First-principles data

Hf3TiVN5 in R3m, neutral V vacancy, 40-atom cell, from the pure elements; DFT-PBEsol; formation energy: 1.69 eV
AuCu5Sn4 in P1, neutral Cu vacancy (next to 4 Cu and 6 Sn), 30-atom cell, from the pure elements; r2SCAN+D3(BJ)-ATM; formation energy: 0.21 eV
Ga<sub>2</sub>O<sub>3</sub> in P6<sub>3</sub>/mmc, neutral Ar interstitial (Ar<sub>i</sub>), 40-atom supercell, O-rich conditions; DFT-PBEsol; formation energy: 8.24 eV
GaAlAs2 in Pm, neutral Ga vacancy (site 1 of 3), 48-atom cell, from the pure elements; DFT-PBEsol; formation energy: 3.57 eV
Ti<sub>2</sub>PtNiSi<sub>2</sub> in R3m, neutral Pt antisite on the Ti site (Pt<sub>Ti</sub>) (10-fold site), 24-site supercell, all Δμ = 0 relative to the elemental phases; DFT-r2SCAN; formation energy: 3.78 eV
V<sub>3</sub>Te<sub>2</sub> in I4/mmm, neutral missing vanadium atom (Va<sub>V</sub>) (9-fold site), 25-atom supercell, Te-rich conditions; DFT (LDA) (remark: doubtful: it includes the strain energy of another functional's geometry); formation energy: 1.50 eV
Y<sub>5</sub>Hf<sub>3</sub>N<sub>8</sub> in R-3m, neutral Hf interstitial (Hf<sub>i</sub>), 32-site supercell, all Δμ = 0 relative to the elemental phases; TM (remark: doubtful: it includes the strain energy of another functional's geometry); formation energy: 11.38 eV
Ba<sub>2</sub>GaSnAs in P-1, neutral missing Sn atom (V<sub>Sn</sub>), 30-site supercell, all Δμ = 0 relative to the elemental phases; DFT-r2SCAN; formation energy: 2.00 eV
CoNiCuAl<sub>2</sub> in P3m1, neutral Co interstitial (Co<sub>i</sub>), 30-site supercell, all Δμ = 0 relative to the elemental phases; r2SCAN+rVV10 (remark: doubtful: it includes the strain energy of another functional's geometry); formation energy: -1.25 eV
HBiSe<sub>2</sub>O<sub>6</sub>, neutral missing O atom (V<sub>O</sub>) (site 4 of 6) in a sheet, 30-site supercell, all Δμ = 0 relative to the elemental phases; DFT-PBEsol; formation energy: 2.42 eV
Ca<sub>2</sub>BiAs in P4/mmm, neutral Bi interstitial (Bi<sub>i</sub>), 32-site supercell, all Δμ = 0 relative to the elemental phases; SCAN+rVV10 (remark: doubtful: it includes the strain energy of another functional's geometry); formation energy: 2.16 eV
Ba<sub>4</sub>Bi<sub>2</sub>O in P2<sub>1</sub>/m, neutral Li interstitial (Li<sub>i</sub>), 28-site supercell, all Δμ = 0 relative to the elemental phases; DFT-r2SCAN (remark: doubtful); formation energy: 0.65 eV
Y4PtAu3 in Pmm2, neutral Pt vacancy, 32-atom cell, from the pure elements; DFT-r2SCAN; formation energy: 2.87 eV
Zr2VSe6, neutral V-on-Zr antisite in a sheet, 36-atom cell, from the pure elements; r2SCAN+D3(BJ)-ATM (remark: doubtful: it includes the strain energy of another functional's geometry); formation energy: 2.34 eV
PdZn3 in C2/m, neutral N interstitial, 32-atom cell, Pd-rich; WC (remark: doubtful: it includes the strain energy of another functional's geometry); formation energy: 1.08 eV
ScRu2Ge2 in I4/mmm, neutral Ru vacancy, 25-atom cell, from the pure elements; r2SCAN+SOC; formation energy: 1.11 eV
ZrNi<sub>3</sub>Ge<sub>2</sub> in P6<sub>3</sub>/mmc, neutral Zr antisite on the Ni site (Zr<sub>Ni</sub>) (7-fold site), 36-site supercell, all Δμ = 0 relative to the elemental phases; MACE-MPA-0 (machine-learned potential); formation energy: 1.70 eV
Nb6RhAu in Pm-3, neutral Au vacancy, 32-atom cell, from the pure elements; BEEF-vdW (remark: doubtful: it includes the strain energy of another functional's geometry); formation energy: 3.20 eV
Sc<sub>8</sub>C<sub>3</sub>N in R-3m, neutral H interstitial (H<sub>i</sub>), 48-site supercell, all Δμ = 0 relative to the elemental phases; DFT-HSE06 (remark: doubtful: it includes the strain energy of another functional's geometry); formation energy: -0.86 eV
Mo2SiGe3 in Cm, neutral Ge vacancy (next to 5 Ge and 5 Mo), 36-atom cell, from the pure elements; r2SCAN+SOC (remark: doubtful: it includes the strain energy of another functional's geometry); formation energy: 1.80 eV
ordered Zr<sub>1.5</sub>Ti<sub>1.5</sub>TaSi<sub>4</sub> in Pm, neutral missing Ti atom (V<sub>Ti</sub>) (site 3 of 3), 32-site supercell, all Δμ = 0 relative to the elemental phases; r2SCAN+SOC (remark: doubtful: it includes the strain energy of another functional's geometry); formation energy: 2.81 eV
TiPt<sub>5</sub>P in P4/mmm, neutral Ti interstitial (Ti<sub>i</sub>), 28-site supercell, all Δμ = 0 relative to the elemental phases; DFT-r2SCAN; formation energy: 2.35 eV
SrRhAs in P6<sub>3</sub>/mmc, neutral missing As atom (V<sub>As</sub>), 24-site supercell, all Δμ = 0 relative to the elemental phases; DFT-HSE06 (remark: doubtful: it includes the strain energy of another functional's geometry); formation energy: 2.85 eV
MgCdZn2Se4 in P3m1, neutral Mg-on-Cd antisite, 32-atom cell, from the pure elements; DFT-PBEsol; formation energy: -1.35 eV